First-principles data

rutile SnO2 in P42/mnm (temperature: 300, grain: 20) was studied in Boltzmann equation in PET-MAD, on a structure that the potential relaxed and DFT didn't, where its mean LTC in 20 nm grains at 300 K from Boltzmann transport calculations using a machine-learned force field equals 12.05 W/m-K.
KCaCrO4F in P21/c (temperature: 300) was studied in hybrid DFT (HSE06), where its κ_ph at 300 K along the most thermally conductive direction, from the BTE at the HSE06 level equals 1.00 W/m-K, its average isotopically pure lattice thermal conductivity at 300 K (BTE, HSE06) equals 0.84 W/m-K, its four-phonon scattering rate normalized to the total rate for heat-carrying phonons at 300 K (BTE at the HSE06 level) equals 31.0 %, its κ-weighted median phonon MFP (HSE06, BTE, 300 K) equals 6.2 nm, its phonon thermal conductivity along a at 300 K from the BTE with HSE06 force constants equals 0.67 W/m-K and its BTE-calculated LTC along the b axis at 300 K using HSE06 equals 0.87 W/m-K.
Within r2SCAN+rVV10, Sr4Ga8Ge15(3 0 1) surface in I-42m, #121 is found to have a γ_surf of 1.0 J m-2.
ThSeS in F-43m was studied in r2SCAN with the gap of HSE06, with independent particles, where its max. principal optical refractive index extrapolated to zero photon energy equals 2.80 and its effective single-oscillator energy equals 5.3 eV.
Tm3Ag3Sb4 in I-43d, #220 (carriers: holes) was studied in PBEsol, with HSE06's band energies, where its hole mobility μ_h along the most favorable axis, calculated with full matrix elements equals 24 cm2/V·s, its product of the hole mobility and the 3/2 power of the relative DOS effective mass equals 180 cm2/V·s, its hole momentum relaxation time equals 10 fs, its thermopower magnitude at a hole density of 10¹⁸ cm⁻³ from the same model equals 620 uV/K, its percentage of hole resistivity due to acoustic phonon scattering (rounded to the nearest 5%) equals 10 % and its density of states effective mass m*_d of holes from HSE06 bands equals 3.84 m_0.
Within DFT (r2SCAN), Al3B8 in Fmmm is found to have a density of 2.85 g cm⁻³, an energy above the lowest-energy combination of other phases of 53 meV atom⁻¹, a cohesive energy (E_coh) of 5.49 eV atom⁻¹ and a total DOS at the Fermi energy of 0.18 per eV per atom.
Cu4MgNb2Te8 in C2 was studied in DFT (r2SCAN), where its total magnetic moment per atom equals 0.0 μB per atom.
Hf2(BO4)(PO4) in I-4m2 (temperature: 300, grain: 20, mass of: B, mass: 31.0) was studied in Boltzmann equation in r2SCAN, with B's mass set to 31, where its average lattice thermal conductivity at 300 K for a grain size of 20 nm (BTE, r2SCAN, atomic mass of one element modified) equals 4.50 W/m-K.